DFT results

At the r2SCAN+rVV10 level, In2SiS5 (P1) shows a mean atomic volume of 24.5 Å^3/atom.